S (Cmcm, #63), at 3 GPa
functional: vdW-DF2
electron band mass: 0.25 m₀

delafossite InCuO2, sheared by +1.12% between the [0001] and [11-20] axes
functional: vdW-DF-cx
electron band mass: 0.49 m₀

Ca4H6BrCl (C2/m, #12), -1.5% uniaxial strain parallel to [010]
functional: r2SCAN
remark: doubtful
electron band mass: 0.69 m₀

YOH (F-43m), on the lattice of LaOH
functional: LDA (VWN)
electron band mass: 0.65 m₀

Sn3GeSi2 (C222_1, #20)
functional: r2SCAN
remark: doubtful
electron band mass: 0.03 m₀

ZnAs2Te (R3m, #160)
functional: LDA
electron band mass: 0.19 m₀

C7H4Br2Se (P2_1/m, #11)
functional: r²SCAN+D3(BJ)-ATM
remark: doubtful
electron band mass: 1.41 m₀

Cd4Mg2Se2S3Te (Cm, #8)
functional: r2SCAN
electron band mass: 0.16 m₀

W4TeS7 (R3m, #160)
functional: r²SCAN+rVV10
electron band mass: 0.57 m₀

CaC2 (I4/mmm, #139)
functional: PBEsol
electron band mass: 0.43 m₀

C4HN5 (P2_1/c, #14), +1.6% equibiaxial strain in (010)
functional: r²SCAN+D3(BJ)
electron band mass: 2.75 m₀

Cs2InI5 (P4/mmm)
functional: r²SCAN+SOC
electron band mass: 0.44 m₀